Within LDA, Na-Sc co-doped wurtzite ZnO with 8.33% Na and 8.33% Sc on the cation sites (0 GPa, one Zn40Na4Sc4O48 quasirandom supercell, spatially uniform +P to −P switching through P6_3/mmc) (remark: not checked against measurements) is found to have a switching barrier of 60.2 meV per formula unit, an energy of the reversed state relative to the start, with the dopants left in place of 9.5 meV per formula unit and a spontaneous polarization (half the charge switched along c) of 78.8 μC/cm².
Within r2SCAN+rVV10, a shorted capacitor of wurtzite AlN (0001) between Pt(111) electrodes (8 cation planes thick, fcc Pt strained to fit the film, single domain, with 1/3 O added for each outermost cation at its top interface, polarized toward the top interface) (remark: not checked against measurements; an electrode reconstructed; an interface reacted) is found to have an out-of-plane zero-field polarization of the structure in the film's middle (counted from the layered hexagonal structure) of 131.4 μC/cm², an electric displacement field in the film's middle of 128.3 μC/cm² and an out-of-plane strain in the film's middle (relative to the bulk at the same in-plane lattice) of -0.3 %.
Within r2SCAN+rVV10, a neutral Si atom on C's site in clean C(001)-2×1 (diamond) (periodic surface cell, 1.01 nm²) (remark: its electronic state is in doubt) is found to have a mean length of the Si atom's bonds to the host (in the third atomic layer (between the dimer rows)) of 1.77 Å.
Within RPBE//rev-vdW-DF2, the bond scission of adsorbed H2O that gives OH* and H* on iridium (100) is found to have an activation barrier from the adsorbed reactant of 0.77 eV and an energy of the transition state relative to the gas-phase reactant of 0.63 eV.